{"formula": "the gas-phase dissociative ionization e⁻ + LaCl2Br → LaCl2 + Br⁺ + 2 e⁻", "xc": "B2GP-PLYP-D3(BJ)//ωB97X-D3(BJ)", "remark": "not checked against measurements", "Eth (thermochemical, 0 K) [eV]": 16.33}
{"formula": "gas-phase dissociative ionization e⁻ + Hdmpd → (CH3)2CCHCCH2 + CH3⁺ + 2 e⁻", "case": "parent molecule: 2,4-dimethyl-1,3-pentadiene", "xc": "ωB97M-V//ωB97X-D3(BJ)", "Eth (thermochemical, 0 K) [eV]": 13.40}
{"formula": "ion-pair production in the gas phase (e + WSCl₃ → WCl₃⁺ + S⁻ + e)", "xc": "B2GP-PLYP-D3(BJ)//ωB97X-D3(BJ)", "remark": "not checked against measurements; a ground state's spin is unsure", "Eth (thermochemical, 0 K) [eV]": 11.39}
{"formula": "NbF₂⁺ formation from gas-phase NbF₂Cl (e⁻ + NbF₂Cl → NbF₂⁺ + Cl + 2e⁻)", "xc": "ωB97M-V//ωB97X-D3(BJ)", "remark": "not checked against measurements", "Eth (thermochemical, 0 K) [eV]": 12.35}
{"formula": "the gas-phase dissociative electron attachment e⁻ + AlCl(NEt2) → Al(NEt2) + Cl⁻", "xc": "PBE0-D3(BJ)//ωB97X-D3(BJ)", "remark": "not checked against measurements", "Eth (thermochemical, 0 K) [eV]": -0.09}
{"formula": "gas-phase ion-pair formation e⁻ + SnCl4(py) → SnCl4⁻ + pyridine⁺ + e⁻", "case": "py: pyridine", "xc": "r2SCAN-D4//ωB97X-D3(BJ)", "remark": "not checked against measurements", "Eth (thermochemical, 0 K) [eV]": 6.94}
{"formula": "the gas-phase dissociative electron attachment e⁻ + Mg(NH2)(OtBu) → Mg(NH2) + OtBu⁻", "xc": "ωB97M-V//ωB97X-D3(BJ)", "remark": "not checked against measurements", "Eth (thermochemical, 0 K) [eV]": 2.46}
{"formula": "GeCl(C₂H₄)⁺ formation from gas-phase GeCl₂(C₂H₄) (e⁻ + GeCl₂(C₂H₄) → GeCl(C₂H₄)⁺ + Cl + 2e⁻)", "xc": "CCSD(T)//ωB97X-D3(BJ)", "remark": "not checked against measurements", "Eth (thermochemical, 0 K) [eV]": 10.72}